At the PET-MAD-S 1.6 (machine-learned potential) level, ordered Hf2.5Ti1.5Ru [P1, no. 1] shows a Voigt–Reuss–Hill shear modulus of 57.34 GPa, an E_Hill of 148.2 GPa, a maximum zone-centre phonon frequency ω_max of the modelled cell of 235.3 cm-1, a formation energy referenced to the I4/m phases of Ti4Ru and Hf4Ru of 26.44 meV/atom, a Voigt-Reuss-Hill Poisson ratio ν_VRH of 0.292 and a longitudinal sound velocity v_l (polycrystalline) of 4.198 km/s.

According to r2SCAN, the point defect V(K)^× in F2 K2 O5 P2 [C2/c, no. 15] (44-atom supercell) has a total spin magnetic moment of the cell of 1 μ_B and a maximum local spin moment of 0.107 μ_B.

At the HSE06 level, Ba1 O5 Ru1 Sr2 [Imm2, no. 44] shows a computed E_g of 0.0 eV.

At the WC level, Ga1 Ge2 Ir1 (1 1 0) [Cmcm, no. 63] (slab thickness = 10.7 Å) shows a D(E) averaged from about 0.2 eV below to about 0.2 eV above E_F of 0.300 states/eV per atom.

At the r2SCAN+D4 level, Ag1 F2 Na1 [C2/m, no. 12] shows a CBM effective mass of 0.98 m_e.

According to r2SCAN+rVV10, S8 Si3 Zr1 [P-3m1, no. 164] has a ΔH_f of -0.9 eV atom⁻¹.

According to SCAN+rVV10, the point defect V(Ag)^× (11-fold site) in Ag5 F8 In1 [I-4, no. 82] (28-atom supercell) has a computed widest band gap in the vicinity of the Fermi level of 0.521 eV and a computed energy separation between the highest filled and lowest empty states of 0.241 eV.

According to HSE06, Bi1 Pd1 Pt8 Sc2 [I4/mmm, no. 139] (middle dopant pair) (remark: doubtful: it includes the strain energy of another functional's geometry) has an energy of the pair relative to the two isolated defects of -0.001 eV.

According to r2SCAN+SOC, the point defect Al(Zr)^× in Al4 Ta2 Zr1 [I4/mmm, no. 139] (28-atom supercell) has a D(E) averaged from about 0.4 eV below to about 0.4 eV above E_F of 0.389 states/eV per atom.

According to PBEsol, Cr1 Fe1 Mn12 W2 [Imm2, no. 44] has a formation energy referenced to the Amm2 phases of Mn6WFe and Mn6WCr of 2.656 meV/atom, a Voigt-Reuss-Hill Poisson ratio ν_VRH of 0.325, a longitudinal sound velocity v_l (polycrystalline) of 6.135 km/s, a S-wave velocity of the polycrystalline material of 3.121 km/s and a θ_D from elastic constants of 463.0 K.

According to r2SCAN, ordered Bi2Se0.5S0.5 [P-3m1, no. 164] has a D(E) averaged from about 0.4 eV below to about 0.4 eV above E_F of 0.461 states/eV per atom.

At the optB88-vdW level, Mn1 Pd1 Si2 Y1 (1 0 0) [I-4m2, no. 119] (slab thickness = 8.0 Å) shows a D(E) averaged from about 0.2 eV below to about 0.2 eV above E_F of 0.754 states/eV per atom, a near-E_F spin polarization of -17.20 % and a maximum local spin moment of 3.661 μ_B.

At the MS-PBEl level, Rb5AgSb2 [R-3m] shows a computed widest band gap in the vicinity of the Fermi level of 1.183 eV and a computed energy separation between the highest filled and lowest empty states of 1.183 eV.

According to MACE-MPA-0 (machine-learned potential), Cu1 Ga1 Y2 (1 1 0) [P4/mmm, no. 123] (slab thickness = 7.3 Å) has a surface energy per unit area of 1.0 J m⁻².

At the HSE06+D3(BJ) level, the point defect Te(Se) (site 3 of 4) in Nb2 Re1 Se8 W1 [Pmm2, no. 25] (1/16 substitution) (remark: doubtful: it includes the strain energy of another functional's geometry) shows a ΔE_sub of 0.5 eV.

According to HSE06, Al5 Ni1 Pt3 [P3m1, no. 156] has a computed E_g of 0.0 eV.

At the PBEsol+DMFT level, Mn1 N3 Sr3 (0001) [P63/m, no. 176] (slab thickness = 5.2 Å) shows a computed E_g of 0.0 eV.

At the HSE06 level, Ca4 N1 Sb2 [I4/mmm, no. 139] shows a D(E) averaged from about 0.2 eV below to about 0.2 eV above E_F of 0.405 states/eV per atom.

At the HSE06 level, Al1 Au2 Ba1 Ga1 (1 0 0) [I-4m2, no. 119] (slab thickness = 8.9 Å) (remark: doubtful: it includes the strain energy of another functional's geometry) shows a surface energy per unit area of 0.8 J m⁻².

According to MS1, Al2 Mo1 O6 (1 0 0) [P42/mnm, no. 136] (slab thickness = 4.5 Å) has an electron affinity (EA) of 5.5 eV.

According to PBEsol, the point defect La(Y) (8-fold site) in Ge3 Y5 [P63/mcm, no. 193] (1/20 substitution) has a ΔE_sub of 0.5 eV.

According to r2SCAN, ordered Sr0.5Ca1.5PdNiAs4 [Cm, no. 8] has a ΔH_f of -0.8 eV atom⁻¹.

At the r2SCAN level, Ag4 Pd1 Sn1 [C2, no. 5] shows a ΔH_f of -0.1 eV atom⁻¹.

According to r2SCAN, C2 Cr1 Sc2 [C2/m, no. 12] has a volume per atom of 13 Å3/atom.

According to TASK, Al7 Rh2 Ru5 [P2/m, no. 10] has a D(E) averaged from about 0.4 eV below to about 0.4 eV above E_F of 0.533 states/eV per atom.

At the PBEsol level, CSn3 [Pmmn] shows a D(E) averaged from about 0.4 eV below to about 0.4 eV above E_F of 0.370 states/eV per atom.

At the rev-vdW-DF2+SOC level, the (110) surface of SrV3O8 [C2/m] (4.7 Å film) shows a net magnetization of 0.1 μB per atom.

At the r2SCAN+SOC level, the point defect Pd(Pt) in Al2 Ir1 Mg4 Pt1 [P-6m2, no. 187] (1/4 substitution) shows a D(E) averaged from about 0.4 eV below to about 0.4 eV above E_F of 0.418 states/eV per atom.

At the r2SCAN+SOC level, Sr3CaMgIn3 [R3m] (remark: doubtful: it includes the strain energy of another functional's geometry) shows a ΔH_f of -0.4 eV atom⁻¹.

According to PBEsol, Au2 Ta3 [I4/mmm, no. 139] has a bulk modulus B of 216 GPa.

At the r2SCAN level, the point defect Sn(Fe) in F6 Fe1 Li1 Rb2 [Fm-3m, no. 225] (1/4 substitution) (remark: doubtful: two programs disagree under PBEsol) shows a ΔE_sub of 0.5 eV.

According to r2SCAN+D4, Al1 O3 Si1 [P-31m, no. 162] has a computed E_g (direct) of 6.282 eV.